* tetragonal Ti4FeS4 (I4/m): HSE06 hybrid DFT ΔHf -1.3 eV/atom
* orthorhombic Ti5AlMo3Ni3 (Cmm2): HISS (remark: doubtful: the cell and its end members may not have kept one structure) mixing energy relative to Ti2MoNi and Al2MoNi in the P4/mmm structure 3.422 meV per atom
* monoclinic Co2Fe3 (C2/m), (001) biaxial strain, ε = +1.2%: HSE06 hybrid DFT calculated band gap Eg 0.0 eV
* tetragonal BaScSe2F (P4/mmm): HSE06 hybrid DFT calculated min. direct gap 2.098 eV
* hexagonal Zr3Rh2NiGa3 (P-62m): HSE06 hybrid DFT calculated band gap Eg 0.0 eV
* tetragonal Sr2ZnTe2F2 (P-4m2): DFT-LDA calculated min. direct gap 1.558 eV
* orthorhombic Cs2Rb2K3NaS4 (Fmm2): AM05 cell volume per atom 34 Å^3/atom
* hexagonal Y2CN2O2 (P63/mmc), +1.5% axial strain in the [0001] direction: DFT (PBEsol) strain-induced change in total energy 1.802 meV per atom, stress along the uniaxial loading direction (positive for tension) 2.826 GPa
* monoclinic K3CrMo2O6 (C2/m): PET-OMat-S (machine-learned potential) (remark: not the ground state; doubtful: it relaxed to a cell whose proportions differ from the given one's by over 8%) cell volume per atom 14 Å^3/atom
* orthorhombic MnCo (Pmma), pressure: 2 GPa: MEAM (force field) wavenumber of the lowest-lying optical phonon at the Brillouin zone centre (negative if imaginary) 129.0 cm^-1
* rhombohedral BaIr2Cu (R3m): r2SCAN meta-GGA density of states N(E) averaged over approximately EF ± 0.2 eV 1.022 states/eV per atom, ⟨vF⟩ 2.483 10⁵ m/s
* monoclinic PoTeSe4 (P2/m), shear strain of +1.8% between the [100] and [010] directions: rVV10 (remark: without LO-TO splitting) highest Γ-point phonon frequency 195 cm^-1
* cubic CdZrF6 (Fm-3m): vdW-DF3-opt1 cell volume per atom 19 Å^3/atom
* cubic Ag7Sn (Fm-3m), (111) biaxial strain, ε = +1.5%: DFT (PBEsol) cell volume per atom 18 Å^3/atom
* tetragonal LiTlS (P4/nmm): r2SCAN+rVV10 ΔHf -1.0 eV/atom
* orthorhombic La3CuGe3 (Imm2): DFT (PBEsol) cell volume per atom 24 Å^3/atom